Simulation summary

Q: What does r²SCAN give for TiAg2 (No. 191)?
A: The electrons per atom (filled shells, Ti 3d) is 2.9, the band centre from the Fermi level (filled shells, Ti 3d) is -1.09 eV, the electrons per atom (filled shells, Ag 4d) is 9.8 and the band centre from the Fermi level (filled shells, Ag 4d) is -5.06 eV.

Task: estimate the r²SCAN+rVV10 result for C13H9F4I2NOS (No. 4).
Answer: electrons per atom (filled shells, F 2p) 5.2 and band centre from the valence band top (filled shells, F 2p) -6.52 eV

Task: estimate the r²SCAN+rVV10 result for Y5Au2Te2 (Cmce).
Answer: electrons per atom (filled shells, Y 4d) 2.1, band centre from the Fermi level (filled shells, Y 4d) -2.22 eV, electrons per atom (filled shells, Au 5d) 9.4, band centre from the Fermi level (filled shells, Au 5d) -5.09 eV, electrons per atom (filled shells, Te 5s) 1.7 and band centre from the Fermi level (filled shells, Te 5s) -12.38 eV

Task: estimate the r²SCAN result for La5Pb4 (Pnma).
Answer: electrons per atom (filled shells, La 5d) 2.0, band centre from the Fermi level (filled shells, La 5d) -1.64 eV, electrons per atom (filled shells, La 4f) 0.1, band centre from the Fermi level (filled shells, La 4f) -1.03 eV, electrons per atom (filled shells, Pb 6s) 1.5 and band centre from the Fermi level (filled shells, Pb 6s) -8.30 eV

Task: estimate the r²SCAN+rVV10 result for LaSmNBr3 (No. 12).
Answer: electrons per atom (filled shells, La 5d) 1.5, band centre from the valence band top (filled shells, La 5d) -2.28 eV, electrons per atom (filled shells, La 4f) 0.2, band centre from the valence band top (filled shells, La 4f) -1.27 eV, electrons per atom (filled shells, Sm 5d) 1.7 and band centre from the valence band top (filled shells, Sm 5d) -2.27 eV

Task: estimate the r²SCAN result for Na2USiO6 (I41/acd).
Answer: electrons per atom (filled shells, U 6d) 1.8, band centre from the valence band top (filled shells, U 6d) -3.47 eV, electrons per atom (filled shells, U 5f) 2.5, band centre from the valence band top (filled shells, U 5f) -1.96 eV, electrons per atom (filled shells, Si 3p) 0.9 and band centre from the valence band top (filled shells, Si 3p) -3.82 eV

Q: What does r²SCAN+rVV10 give for K2RuCl6 (No. 12)?
A: The electrons per atom (filled shells, K 3p) is 6.0, the band centre from the valence band top (filled shells, K 3p) is -12.59 eV, the electrons per atom (filled shells, Ru 4d) is 6.3, the band centre from the valence band top (filled shells, Ru 4d) is -3.49 eV, the electrons per atom (filled shells, Cl 3p) is 5.4 and the band centre from the valence band top (filled shells, Cl 3p) is -2.78 eV.

Task: estimate the r²SCAN result for BaPdO2 (No. 123).
Answer: electrons per atom (filled shells, Ba 5p) 5.9, band centre from the Fermi level (filled shells, Ba 5p) -11.34 eV, electrons per atom (filled shells, Pd 4d) 8.6, band centre from the Fermi level (filled shells, Pd 4d) -2.62 eV, electrons per atom (filled shells, O 2p) 5.2 and band centre from the Fermi level (filled shells, O 2p) -2.87 eV